Simulation summary

We ran r2SCAN on La2AlTe (space group Cmcm) (remark: without scattering by electrons or spins; metallic, and in good metals electrons carry most of the heat; the lattice part leaves out scattering by electrons, so may be too high) and found that its κ_L along a at room temperature (BTE, r2SCAN) is 10.10 W m-1 K-1, its b-axis lattice thermal conductivity at room temperature from the Boltzmann transport equation with r2SCAN is 2.89 W m-1 K-1, its lattice thermal conductivity κ_L in the c direction at room temperature from the phonon BTE with the r2SCAN functional is 9.45 W m-1 K-1, its isotopically pure average lattice thermal conductivity at room temperature (r2SCAN, BTE) is 7.57 W m-1 K-1 and its max. principal κ_L (300 K, BTE, r2SCAN) is 10.10 W m-1 K-1.
When Sr2ZnN2 (space group I4/mmm) is calculated with r2SCAN, the κ_L along a at room temperature (BTE, r2SCAN) is 6.69 W m-1 K-1, the b-axis lattice thermal conductivity at room temperature from the Boltzmann transport equation with r2SCAN is 6.69 W m-1 K-1, the lattice thermal conductivity κ_L in the c direction at room temperature from the phonon BTE with the r2SCAN functional is 8.16 W m-1 K-1, the Λ_50 at room temperature (phonon BTE, r2SCAN) is 23.1 nm, the isotopically pure average lattice thermal conductivity at room temperature (r2SCAN, BTE) is 7.36 W m-1 K-1 and the four-phonon (4ph) share of scattering among the phonons responsible for heat transport at room temperature from the Peierls–Boltzmann equation in r2SCAN is 6.9 %.
We ran r2SCAN+rVV10 on LuBiTe3 (space group R3m) and found that its κ_L along a at room temperature (BTE, r2SCAN) is 2.87 W m-1 K-1, its b-axis lattice thermal conductivity at room temperature from the Boltzmann transport equation with r2SCAN is 2.87 W m-1 K-1, its lattice thermal conductivity κ_L in the c direction at room temperature from the phonon BTE with the r2SCAN functional is 0.90 W m-1 K-1, its Λ_50 at room temperature (phonon BTE, r2SCAN) is 44.0 nm, its isotopically pure average lattice thermal conductivity at room temperature (r2SCAN, BTE) is 2.22 W m-1 K-1 and its four-phonon (4ph) share of scattering among the phonons responsible for heat transport at room temperature from the Peierls–Boltzmann equation in r2SCAN is 7.0 %.
When AgInSnS4 (space group Imma) is calculated with r2SCAN, the κ_L along a at room temperature (BTE, r2SCAN) is 2.34 W m-1 K-1, the b-axis lattice thermal conductivity at room temperature from the Boltzmann transport equation with r2SCAN is 1.95 W m-1 K-1, the lattice thermal conductivity κ_L in the c direction at room temperature from the phonon BTE with the r2SCAN functional is 2.47 W m-1 K-1, the Λ_50 at room temperature (phonon BTE, r2SCAN) is 55.9 nm, the isotopically pure average lattice thermal conductivity at room temperature (r2SCAN, BTE) is 2.26 W m-1 K-1 and the four-phonon (4ph) share of scattering among the phonons responsible for heat transport at room temperature from the Peierls–Boltzmann equation in r2SCAN is 9.5 %.
We ran r2SCAN on quartz-type gallium arsenate and found that its κ_L along a at room temperature (BTE, r2SCAN) is 3.32 W m-1 K-1, its b-axis lattice thermal conductivity at room temperature from the Boltzmann transport equation with r2SCAN is 3.32 W m-1 K-1, its lattice thermal conductivity κ_L in the c direction at room temperature from the phonon BTE with the r2SCAN functional is 5.96 W m-1 K-1, its Λ_50 at room temperature (phonon BTE, r2SCAN) is 35.7 nm, its isotopically pure average lattice thermal conductivity at room temperature (r2SCAN, BTE) is 4.21 W m-1 K-1 and its four-phonon (4ph) share of scattering among the phonons responsible for heat transport at room temperature from the Peierls–Boltzmann equation in r2SCAN is 26.9 %.
We ran r2SCAN on ilmenite-type magnesium metastannate (space group R-3) and found that its κ_L along a at room temperature (BTE, r2SCAN) is 14.08 W m-1 K-1, its b-axis lattice thermal conductivity at room temperature from the Boltzmann transport equation with r2SCAN is 14.08 W m-1 K-1, its lattice thermal conductivity κ_L in the c direction at room temperature from the phonon BTE with the r2SCAN functional is 13.12 W m-1 K-1, its Λ_50 at room temperature (phonon BTE, r2SCAN) is 94.1 nm, its isotopically pure average lattice thermal conductivity at room temperature (r2SCAN, BTE) is 14.09 W m-1 K-1 and its four-phonon (4ph) share of scattering among the phonons responsible for heat transport at room temperature from the Peierls–Boltzmann equation in r2SCAN is 3.4 %. In the lab, MgSnO3 (phase not stated) shows a thermal conductivity of 0.0761 W/(cm K), or 7.61 W/(m K) (317.3 K, bulk density 5.18 g/cm3, water absorption 0.26%).
When beta-NaVO3 (space group Pnma) is calculated with r2SCAN, the κ_L along a at room temperature (BTE, r2SCAN) is 1.27 W m-1 K-1, the b-axis lattice thermal conductivity at room temperature from the Boltzmann transport equation with r2SCAN is 3.93 W m-1 K-1, the lattice thermal conductivity κ_L in the c direction at room temperature from the phonon BTE with the r2SCAN functional is 0.95 W m-1 K-1, the Λ_50 at room temperature (phonon BTE, r2SCAN) is 3.3 nm, the isotopically pure average lattice thermal conductivity at room temperature (r2SCAN, BTE) is 2.06 W m-1 K-1 and the four-phonon (4ph) share of scattering among the phonons responsible for heat transport at room temperature from the Peierls–Boltzmann equation in r2SCAN is 21.6 %.
We ran r2SCAN on Ba3SrMg2Si4O14 (space group Cm) and found that its κ_L along a at room temperature (BTE, r2SCAN) is 3.07 W m-1 K-1, its b-axis lattice thermal conductivity at room temperature from the Boltzmann transport equation with r2SCAN is 2.96 W m-1 K-1, its lattice thermal conductivity κ_L in the c direction at room temperature from the phonon BTE with the r2SCAN functional is 2.14 W m-1 K-1, its Λ_50 at room temperature (phonon BTE, r2SCAN) is 35.1 nm, its isotopically pure average lattice thermal conductivity at room temperature (r2SCAN, BTE) is 2.74 W m-1 K-1 and its four-phonon (4ph) share of scattering among the phonons responsible for heat transport at room temperature from the Peierls–Boltzmann equation in r2SCAN is 7.2 %.
When Nb2Te9 (space group P-1) is calculated with r2SCAN+rVV10, the κ_L along a at room temperature (BTE, r2SCAN) is 0.84 W m-1 K-1, the b-axis lattice thermal conductivity at room temperature from the Boltzmann transport equation with r2SCAN is 0.60 W m-1 K-1, the lattice thermal conductivity κ_L in the c direction at room temperature from the phonon BTE with the r2SCAN functional is 0.62 W m-1 K-1, the Λ_50 at room temperature (phonon BTE, r2SCAN) is 16.2 nm, the isotopically pure average lattice thermal conductivity at room temperature (r2SCAN, BTE) is 0.77 W m-1 K-1 and the four-phonon (4ph) share of scattering among the phonons responsible for heat transport at room temperature from the Peierls–Boltzmann equation in r2SCAN is 19.4 %.
When inverse spinel magnesium indium oxide (space group Imma) is calculated with r2SCAN, the κ_L along a at room temperature (BTE, r2SCAN) is 19.26 W m-1 K-1, the b-axis lattice thermal conductivity at room temperature from the Boltzmann transport equation with r2SCAN is 21.55 W m-1 K-1, the lattice thermal conductivity κ_L in the c direction at room temperature from the phonon BTE with the r2SCAN functional is 18.14 W m-1 K-1, the Λ_50 at room temperature (phonon BTE, r2SCAN) is 161.6 nm, the isotopically pure average lattice thermal conductivity at room temperature (r2SCAN, BTE) is 19.73 W m-1 K-1 and the four-phonon (4ph) share of scattering among the phonons responsible for heat transport at room temperature from the Peierls–Boltzmann equation in r2SCAN is 3.4 %.
We ran r2SCAN on Ba3Ga4O9 (space group P-1) and found that its κ_L along a at room temperature (BTE, r2SCAN) is 1.40 W m-1 K-1, its b-axis lattice thermal conductivity at room temperature from the Boltzmann transport equation with r2SCAN is 1.52 W m-1 K-1, its lattice thermal conductivity κ_L in the c direction at room temperature from the phonon BTE with the r2SCAN functional is 1.57 W m-1 K-1, its Λ_50 at room temperature (phonon BTE, r2SCAN) is 19.9 nm, its isotopically pure average lattice thermal conductivity at room temperature (r2SCAN, BTE) is 1.51 W m-1 K-1 and its four-phonon (4ph) share of scattering among the phonons responsible for heat transport at room temperature from the Peierls–Boltzmann equation in r2SCAN is 25.8 %.
We ran r2SCAN on LiCdBO3 (lithium cadmium borate) (space group P-1) and found that its κ_L along a at room temperature (BTE, r2SCAN) is 6.00 W m-1 K-1, its b-axis lattice thermal conductivity at room temperature from the Boltzmann transport equation with r2SCAN is 7.05 W m-1 K-1, its lattice thermal conductivity κ_L in the c direction at room temperature from the phonon BTE with the r2SCAN functional is 5.24 W m-1 K-1, its Λ_50 at room temperature (phonon BTE, r2SCAN) is 83.7 nm, its isotopically pure average lattice thermal conductivity at room temperature (r2SCAN, BTE) is 6.25 W m-1 K-1 and its four-phonon (4ph) share of scattering among the phonons responsible for heat transport at room temperature from the Peierls–Boltzmann equation in r2SCAN is 12.1 %.
We ran r2SCAN on AgHgS (space group C2/m) and found that its κ_L along a at room temperature (BTE, r2SCAN) is 0.78 W m-1 K-1, its b-axis lattice thermal conductivity at room temperature from the Boltzmann transport equation with r2SCAN is 0.55 W m-1 K-1, its lattice thermal conductivity κ_L in the c direction at room temperature from the phonon BTE with the r2SCAN functional is 1.11 W m-1 K-1, its Λ_50 at room temperature (phonon BTE, r2SCAN) is 5.3 nm, its isotopically pure average lattice thermal conductivity at room temperature (r2SCAN, BTE) is 0.74 W m-1 K-1 and its four-phonon (4ph) share of scattering among the phonons responsible for heat transport at room temperature from the Peierls–Boltzmann equation in r2SCAN is 28.0 %.
We ran r2SCAN on SrV2O6 (strontium metavanadate) (space group Pbcn) and found that its κ_L along a at room temperature (BTE, r2SCAN) is 2.57 W m-1 K-1, its b-axis lattice thermal conductivity at room temperature from the Boltzmann transport equation with r2SCAN is 1.77 W m-1 K-1, its lattice thermal conductivity κ_L in the c direction at room temperature from the phonon BTE with the r2SCAN functional is 3.93 W m-1 K-1, its Λ_50 at room temperature (phonon BTE, r2SCAN) is 10.7 nm, its isotopically pure average lattice thermal conductivity at room temperature (r2SCAN, BTE) is 2.78 W m-1 K-1 and its four-phonon (4ph) share of scattering among the phonons responsible for heat transport at room temperature from the Peierls–Boltzmann equation in r2SCAN is 8.0 %.
We ran r2SCAN on α-boron oxide (space group P3121) and found that its κ_L along a at room temperature (BTE, r2SCAN) is 10.91 W m-1 K-1, its b-axis lattice thermal conductivity at room temperature from the Boltzmann transport equation with r2SCAN is 10.91 W m-1 K-1, its lattice thermal conductivity κ_L in the c direction at room temperature from the phonon BTE with the r2SCAN functional is 4.97 W m-1 K-1, its Λ_50 at room temperature (phonon BTE, r2SCAN) is 13.9 nm, its isotopically pure average lattice thermal conductivity at room temperature (r2SCAN, BTE) is 9.25 W m-1 K-1 and its four-phonon (4ph) share of scattering among the phonons responsible for heat transport at room temperature from the Peierls–Boltzmann equation in r2SCAN is 13.0 %. In the lab, B2O3 (amorphous) shows a thermal conductivity of 0.52 W/(m K) (298 K, hot-wire).
We ran r2SCAN on TiFeCoAl (space group F-43m) and found that its κ_L along a at room temperature (BTE, r2SCAN) is 71.99 W m-1 K-1, its b-axis lattice thermal conductivity at room temperature from the Boltzmann transport equation with r2SCAN is 71.99 W m-1 K-1, its lattice thermal conductivity κ_L in the c direction at room temperature from the phonon BTE with the r2SCAN functional is 71.99 W m-1 K-1, its Λ_50 at room temperature (phonon BTE, r2SCAN) is 61.1 nm, its isotopically pure average lattice thermal conductivity at room temperature (r2SCAN, BTE) is 83.25 W m-1 K-1 and its four-phonon (4ph) share of scattering among the phonons responsible for heat transport at room temperature from the Peierls–Boltzmann equation in r2SCAN is 6.0 %.